First-principles data

At the RPBE//rev-vdW-DF2 level, the reaction AlH(N(CH3)3)* → AlH* + N(CH3)3* on Ni(111) (remark: only an estimate, as no saddle converged; further bonds break past the saddle) shows an activation barrier from the adsorbed reactant of 1.41 eV.

According to RPBE//r2SCAN+rVV10, the reaction N-H* + SiHCl3 → N-SiCl3* + H2 (first ligand exchange) on β-Si3N4(0001) (NH2: 6.0/nm², NH: 6.0/nm²) (simulation box cross-sectional area: 1.50 nm2) (remark: r2SCAN+rVV10 missed its lab check on barriers) has an activation barrier (from the adsorbed state) of 1.37 eV, a transition-state energy (relative to the separated reactants) of 1.79 eV, a reverse barrier (from the adsorbed products) of 2.06 eV and an overall barrier (largest rise from any state to a later one, desorption included) of 1.79 eV.

According to optB88-vdW//r2SCAN+rVV10, the reaction [C5H8N2]H* + RuO4 → [C5H8N2]ORuO2(OH)* at a full inhibitor layer of 1,3-dimethylimidazol-2-ylidene (bound by IMe + H* → C5H9N2*; 0.7 per nm²) on a-SiO2 (4.1 OH/nm²) (1.45 nm² of surface per supercell) (remark: not checked against measurements; one patch of a glass that a learned potential made; the slab has a lower form) has a transition-state energy (relative to the separated reactants) of 0.41 eV, an activation barrier (from the adsorbed state) of 1.08 eV and a reaction energy (from the separated reactants to the adsorbed products) of -1.58 eV.

According to ωB97M-V/SMD//B3LYP-D4 with no outer waters, [CrCl2(H2O)4]⁺ in aqueous solution (octahedral, spin multiplicity 4) has a HOMO energy of -10.421 eV, a LUMO energy (may be a diffuse state) of -0.655 eV, a continuum solvation energy of -340.3 kJ/mol and a dipole moment (about the center of mass) of 3.34 D.

At the scalar-relativistic r2SCAN level, the isolated neutral Na–Pb diatomic system (CM-frame energies, classical scattering off the repulsive wall of the lowest electronic state found) (remark: not checked against measurements) shows a momentum-transfer cross section (at 100 eV) of 3.97 Å², a momentum-transfer cross section (at 300 eV) of 2.41 Å², a momentum-transfer cross section (at 1000 eV) of 1.22 Å² and a momentum-transfer cross section (at 3000 eV) of 0.605 Å².

At the DD-RSH-CAM level, Pd on C's site in C (space group Fd-3m) (remark: less sure for a partly filled d or f shell) shows a transition level above valence band (+2/+1) of 1.20 eV, a transition level below conduction band (+2/+1) of 4.36 eV, a transition level above valence band (+1/0) of 2.48 eV, a transition level below conduction band (+1/0) of 3.08 eV, a transition level above valence band (0/-1) of 3.52 eV and a transition level below conduction band (0/-1) of 2.04 eV.

At the rev-vdW-DF2//r2SCAN+rVV10 level, the reaction RuO4 → RuO3* + O* at a full inhibitor layer of HCOOH (bound by HCOOH → CHO2* + ½ H2; 6.7 per nm²) on clean Cu(111) (1.48 nm² of surface per supercell) (remark: not checked against measurements; a surface atom is drawn up, over an unknown barrier; the inhibitors move aside, over an unknown barrier) shows a reaction energy (from the separated reactants to the adsorbed products) of -0.42 eV.

According to B3LYP-D4/C-PCM with 12 explicit outer waters, [SrF(H2O)7]⁺ in aqueous solution (square antiprismatic, spin multiplicity 1) has a mean bond length from Sr to F of 2.461 Å, a mean bond length from Sr to water of 2.693 Å, a number of hydrogen bonds donated to the outer waters of 14 and a number of hydrogen bonds accepted from the outer waters of 9.

According to ωB97X-D3(BJ), gaseous IrCp(chd)⁺ (doublet, cation of: (1,3-cyclohexadiene)(cyclopentadienyl)iridium) has a Hirshfeld charge on the Ir atom of 0.28 e, a Hirshfeld charge on the cyclopentadienyl ligand of 0.35 e, a Hirshfeld charge on the 1,3-cyclohexadiene ligand of 0.37 e, a Hirshfeld spin population on the Ir atom of 0.48, a Hirshfeld spin population on the cyclopentadienyl ligand of 0.21 and a Hirshfeld spin population on the 1,3-cyclohexadiene ligand of 0.30.

According to r2SCAN+rVV10, atomic H adsorbed on fluorinated monoclinic HfO2(001), with 7.6 bridging F per nm² (coverage of 0.95 × 10¹⁴ cm⁻²) (remark: one of several forms of this termination; the surface is metastable, as it has a lower form) has a shortest bond from adsorbate H to surface O of 0.96 Å.

According to LAK on r2SCAN geometries, Sc-doped In2O3 (Ia-3, 6.25% of In sites substituted, 1.9×10²¹ cm⁻³) (r2SCAN cell dimensions of the dopant-free crystal, periodic neutral dopants on 6-coordinate sites with O ligands, local point group 2, spin-orbit effects excluded) (remark: not checked against measurements; another form is close in energy, and other methods may prefer it) has a band velocity relative to the undoped band's (corrected for the array's band folding, conduction band, at the level that one electron per dopant would reach) of 0.97, a spectral weight kept by the unfolded band (conduction band, at the level that one electron per dopant would reach) of 96 %, a share of the band on Sc (conduction band, at the level that one electron per dopant would reach) of 1.5 % and a share of the band on the replaced atom before doping (conduction band, at the level that one electron per dopant would reach) of 3.4 %.

According to r2SCAN+rVV10, the reaction GaCl(g) → GaCl* (adsorption of a growth species) on H-covered InN(0001) (H on three top atoms in four, 1.30 nm² cell) (remark: not checked against measurements) has an adsorption energy (negative if bound) of -1.58 eV.

According to r2SCAN ΔSCF, an O atom (neighbours Ga at 1.92 Å (which has 4 O), Zn at 1.97 Å (4 O), Zn at 2.01 Å (4 O), In at 2.26 Å (6 O); 2.45 Å from the defect) at an O vacancy holding one H (charge -1; as H on metal; the missing O was bonded to 1 In and 2 Zn; nearest metals Zn at 1.2 Å, In at 1.9 Å, Zn at 2.1 Å, Ga at 3.1 Å and Zn at 3.7 Å) in low-density a-InGaZnO4 model with ρ = 5.53 g·cm⁻³ (remark: not checked against measurements; a learned potential made the glass; metals trap two of the electrons, and in HSE06 such forms are almost never as stable as charge +1; includes a lasting rearrangement of the glass; without the cell's charged background, about 0.2 eV higher per unit of positive charge) has a core-level O 1s binding-energy shift (relative to its element's mean in the defect-free film) of -0.30 eV.

At the HSE06 on r2SCAN geometries level, an In atom (bonded to 5 O; 3.38 Å from the defect) at an O vacancy (charge +2; the missing O was bonded to 3 In and 1 Zn; nearest metals Zn at 1.9 Å, In at 2.1 Å, In at 2.4 Å, In at 2.9 Å and In at 3.3 Å) in indium zinc oxide (amorphous, 2 In per 1 Zn) (remark: such values missed their lab check, which had only other elements; a learned potential made the glass; includes a lasting rearrangement of the glass) shows a quadrupole coupling C_Q of ¹¹⁵In of -210 MHz.

According to r²SCAN, V_O with 2 added H near the a-Al2O3/a-InGaZn4O7 interface (5.2 Å into the a-Al2O3 from interface 1) (remark: one site in one model; one charge is only metastable; the passivant doesn't stay bonded at the defect; includes a wider rearrangement of the stack; an unsure charge correction; the same calculation in HSE06 missed its lab check) has a transition level above valence band of amorphous InGaZn4O7 (+4/+2) of 1.51 eV.

At the rev-vdW-DF2 level, the reaction 3/4 TiSi2(s) + SiHCl3(g) → 5/2 Si(s) + 3/4 TiCl4(g) + 1/2 H2(g) (remark: this method missed its lab check, putting depositions too far uphill) shows an electronic reaction energy of -0.21 eV, a reaction free energy with each gas at 1 bar (200 °C) of -0.34 eV, a reaction free energy with each gas at 1 bar (300 °C) of -0.36 eV and a reaction free energy with each gas at 1 bar (400 °C) of -0.38 eV.